Computed values

r2SCAN run on tetragonal ordered Ag2Te0.5Se2.5 in I4/m finished: cell volume per atom = 22 Å³/atom